DFT results

| Formula | Space group | Case | Method | Calculated largest energy gap near the Fermi level [eV] | Calculated energy of the lowest unoccupied state relative to the highest occupied state [eV] |
|---|---|---|---|---|---|
| AuAlS2 | P2/c, #13 | point defect V(S)⁰, 32-site supercell | DD-PBE0 | 1.884 | 1.884 |
| Ga7P3As3Sb | R3m | - | HISS+SOC | 0.693 | 0.693 |